Calculated properties

compound; system; method; remark; Gibbs energy of the reactant complex relative to the separated reactants (25 °C) [kJ/mol]; Gibbs energy of the first intermediate relative to the separated reactants (adduct, 25 °C) [kJ/mol]; Gibbs energy of the second transition state relative to the separated reactants (Si-F forms, 25 °C) [kJ/mol]; Gibbs energy of the second intermediate relative to the separated reactants (adduct, 25 °C) [kJ/mol]; Gibbs energy of the third transition state relative to the separated reactants (Si-Si breaks, 25 °C) [kJ/mol]; Gibbs energy of the third intermediate relative to the separated reactants (with the bond broken and a new group on the center, 25 °C) [kJ/mol]
aqueous cleavage of the Si-Si bond of SiH(NH2)2-SiH3 (a cluster model of silicon-rich nitride) by HF2⁻; with 3 extra explicit water molecules and 1 M etchant, via an associative route; ωB97M-V/SMD//B3LYP-D4; this method missed its lab check; 35.1; -31.7; 24.1; -7.4; 14.6; -30.2